DFT results

Pb2HfSnO6 (P4mm, tetragonal), P4mm-ordered, unlike-pair fraction 33% by r2SCAN meta-GGA -> density 9.607 g/cm³, mean distance to the nearest neighbour 2.143 Å
PdInSi (I4mm, tetragonal) by revPBE (remark: doubtful) -> mean Fermi velocity 9.119 10⁵ m/s